Computed values

| Compound | Space group | Theory | Calculated E_gap [eV] |
|---|---|---|---|
| Cm(OH)2Cl | P21/m | hybrid DFT (HSE06) | 6.40 |
| LiNb6Cl19 | Pmma | hybrid DFT (HSE06) | 1.68 |
| LiAgCuBr4 | Imma | hybrid DFT (HSE06) | 1.22 |
| RbAgRhF6 | P312 | hybrid DFT (HSE06) | 1.46 |
| MnH2P4O12 | P21/c | hybrid DFT (HSE06) | 5.79 |
| YScSb2 | P4/mmm | hybrid DFT (HSE06) | 0.00 |
| ordered RuSn0.5Ge0.5 | P4/mmm | DFT (r2SCAN) | 0.00 |
| Ba4ZrTi3O12 | I4mm | hybrid DFT (HSE06) | 3.54 |